Compound; Symmetry; Case; Functional; Result
ScRuNiSi2; I-4m2; neutral Ru vacancy, 25-atom cell; GGA-PBEsol; density of states within about 0.4 eV of the Fermi level 0.484 states/eV per atom
Ti₂BN; No. 63; neutral boron-on-nitrogen antisite, periodic cell with 32 atoms; DFT-LDA; density of states within about 0.4 eV of the Fermi level 0.351 states/eV per atom
RhPt₃Pd₃; No. 148; -; rev-vdW-DF2; density of states within about 0.4 eV of the Fermi level 1.618 states/eV per atom
NbW₃Se₈; No. 44; -; r²SCAN-L; density of states within about 0.4 eV of the Fermi level 0.286 states/eV per atom
AuSb; No. 166; -; HSE06 hybrid DFT; density of states within about 0.4 eV of the Fermi level 0.372 states/eV per atom
Zr₂Ni₂Ag; No. 127; substitutional copper on the nickel site, site fraction 1/12; HSEsol; density of states within about 0.4 eV of the Fermi level 0.573 states/eV per atom
Sr2TiPd3As4; P-4m2; -; optB86b-vdW; density of states within about 0.4 eV of the Fermi level 0.484 states/eV per atom
Ta2MnSe4; P-1; neutral Mn vacancy, 28-atom cell; r2SCAN meta-GGA; "density of states within about 0.4 eV of the Fermi level 0.353 states/eV per atom; spin polarisation near the Fermi level 11.96 %; net spin moment of the cell 4.502 μB; largest spin moment on one atom 4.164 μB"
Cu₈P; No. 139; neutral vacant copper site (next to 11 Cu and 1 P), periodic cell with 27 atoms; vdW-DF; density of states within about 0.4 eV of the Fermi level 0.314 states/eV per atom
ThOs₂; No. 227; -; GGA-PBEsol; density of states within about 0.4 eV of the Fermi level 0.948 states/eV per atom
In7Te; Fm-3m; neutral In-on-Te antisite, 32-atom cell; HSE06 hybrid DFT; density of states within about 0.4 eV of the Fermi level 0.390 states/eV per atom
Ca6FeN5; P63/mcm; -; r2SCAN meta-GGA; "density of states within about 0.4 eV of the Fermi level 0.197 states/eV per atom; spin polarisation near the Fermi level 99.75 %; largest spin moment on one atom 2.293 μB"